DFT results

crystalline MoZrC2–a-HfO2 interface, with 4.5 O/nm² at the interface | r2SCAN meta-GGA (remark: a learned potential made the glass; this method failed its lab check) | effective work function (EWF): 3.877 eV
crystalline Sc3Zr–a-ZrO2 interface, with 4.5 O/nm² at the interface | r2SCAN meta-GGA (remark: a learned potential made the glass; this method failed its lab check) | effective work function (EWF): 3.283 eV
trimanganese silicide–a-HfO2 interface | r2SCAN meta-GGA (remark: a learned potential made the glass; this method failed a lab check: effective work function on HfO₂) | effective work function (EWF): 3.975 eV
Zr3Ir on amorphous ZrO2 | r2SCAN meta-GGA (remark: a learned potential made the glass; this method failed a lab check: effective work function on HfO₂) | effective work function (EWF): 3.678 eV
Al3Be–a-SiO2 interface | r2SCAN meta-GGA (remark: a learned potential made the glass) | effective work function (EWF): 3.847 eV | vacuum work function of the separated metal slab: 4.125 eV | work of separation W_sep without relaxation: 0.890 J m-2
V3Mo–a-ZrO2 interface | r2SCAN meta-GGA (remark: a learned potential made the glass; this method failed a lab check: effective work function on HfO₂) | effective work function (EWF): 3.961 eV
crystalline TaAlC2–a-Al2O3 interface | r2SCAN meta-GGA (remark: a learned potential made the glass; this method failed its lab check) | effective work function (EWF): 4.682 eV
crystalline Cu3Ni–a-ZrO2 interface, with 2 O/nm² at the interface | r2SCAN meta-GGA (remark: a learned potential made the glass; this method failed its lab check) | effective work function (EWF): 4.947 eV
crystalline NbScC2–a-HfSiO4 interface, with 4.5 O/nm² at the interface | r2SCAN meta-GGA (remark: a learned potential made the glass; this method failed its lab check) | effective work function (EWF): 4.083 eV
crystalline Ni3Ti on amorphous HfSiO4 with 7 O/nm² between them | r2SCAN meta-GGA (remark: a learned potential made the glass; this method failed its lab check) | effective work function (EWF): 4.646 eV
crystalline NbTa–a-HfSiO4 interface, with 4.5 O/nm² at the interface | r2SCAN meta-GGA (remark: a learned potential made the glass; this method failed its lab check) | effective work function (EWF): 4.249 eV
crystalline Ti3Cd–a-ZrO2 interface | r2SCAN meta-GGA (remark: a learned potential made the glass; this method failed its lab check) | effective work function (EWF): 3.601 eV
crystalline Ni on amorphous Al2O3 with 2 O/nm² between them | r2SCAN meta-GGA (remark: a learned potential made the glass; this method failed its lab check) | effective work function (EWF): 5.204 eV
crystalline MoPd on amorphous HfO2 with 7 O/nm² between them | r2SCAN meta-GGA (remark: a learned potential made the glass; this method failed its lab check) | effective work function (EWF): 5.415 eV
crystalline Hf3ZrN4 on amorphous Al2O3 | r2SCAN meta-GGA (remark: a learned potential made the glass; this method failed its lab check) | effective work function (EWF): 5.342 eV
crystalline Ti3V on amorphous HfO2 with 2 O/nm² between them | r2SCAN meta-GGA (remark: a learned potential made the glass; this method failed its lab check) | effective work function (EWF): 3.555 eV